First-principles data

## monoclinic InSe, +1.2% (001) biaxial strain
PBE+D3(BJ) results
a: 12.04 Å
lattice parameter b: 4.190 Å
cell length c: 4.393 Å
density: 6.221 g/cc
mean distance to the closest neighbouring atom: 2.692 Å
shortest In nearest-neighbour distance: 2.692 Å
measured: unstrained InSe (phase not stated): density 5.55 g/cm³

## rhombohedral InGaO$_{3}$ (R32)
r²SCAN results
a: 5.280 Å
cell length c: 13.94 Å
density: 6.885 g/cc
mean distance to the closest neighbouring atom: 2.031 Å
shortest In nearest-neighbour distance: 2.090 Å
first-shell In bond distance (max.): 2.277 Å

## GaAl$_{2}$In$_{3}$Se$_{4}$Te$_{2}$, atomically thin sheet, uniaxial ε = +0.75% along the shortest lattice translation
PBEsol results
a: 3.995 Å
lattice parameter b: 20.45 Å
mean distance to the closest neighbouring atom: 2.530 Å
geometric thickness (center to center of the outermost atoms): 5.546 Å
shortest Ga nearest-neighbour distance: 2.435 Å
first-shell Ga bond distance (max.): 2.606 Å

## monoclinic Ir$_{5}$Ru (C2/m), -1.2% uniaxial strain parallel to [001]
r²SCAN results
a: 4.692 Å
lattice parameter b: 8.162 Å
cell length c: 4.637 Å
density: 21.02 g/cc
mean distance to the closest neighbouring atom: 2.684 Å
shortest Ru nearest-neighbour distance: 2.682 Å

## beta-GaS (P63/mmc), +2% biaxial strain in the (0001) plane
PBE+D3(BJ) results
a: 3.678 Å
cell length c: 15.28 Å
density: 3.776 g/cc
mean distance to the closest neighbouring atom: 2.375 Å
shortest Ga nearest-neighbour distance: 2.375 Å
first-shell Ga bond distance (max.): 2.457 Å
measured: unstrained GaS (P63/mmc): density 3.86 g/cm³ (298 K); unstrained GaS (hexagonal, layered, P63/mmc): a = 3.59, c = 15.49 Å

## Cd6Sb3As (R-3m)
r²SCAN results
a: 9.287 Å
cell length c: 11.92 Å
density: 6.239 g/cc
mean distance to the closest neighbouring atom: 2.813 Å

## monoclinic NbFeSe$_{4}$ (Cm), +1% (100) biaxial strain
PBE+D3(BJ) results
a: 12.56 Å
lattice parameter b: 3.410 Å
cell length c: 5.627 Å
density: 6.473 g/cc
mean distance to the closest neighbouring atom: 2.444 Å
shortest Fe nearest-neighbour distance: 2.413 Å

## Mn5Pt2Pd3 (P2/m), +2.4% biaxial strain in the (010) plane
PBE results
a: 7.038 Å
lattice parameter b: 2.915 Å
cell length c: 7.634 Å
density: 10.50 g/cc
mean distance to the closest neighbouring atom: 2.730 Å
shortest Pt nearest-neighbour distance: 2.721 Å